Calculated properties

(100) La₂SbTe₃ surface (space group P4/nmm), 4.4 Å thin film; r2SCAN; surface energy 0.50 J/m2
ZnCd₄SeS₄ (space group P1); PET-MAD-S 1.6 (machine-learned potential); shear modulus (Hill average) 18.31 GPa; Young's modulus (Hill average) 49.93 GPa; highest zone-centre vibration of the computed cell 300.9 cm⁻¹; energy of mixing from ZnCd4Se5 and ZnCd4S5 in the I-4 structure 1.868 meV/atom; Poisson's ratio (Hill average) 0.363; longitudinal speed of sound in a polycrystal 4.189 km/s
AgIn₅, (010)-oriented slab, roughly 13 Å in thickness, outermost In sites occupied by Cd; PBEsol; work function 4.13 eV
Cd₃S₂Se (space group Cc); HSE06; calculated smallest direct gap 1.961 eV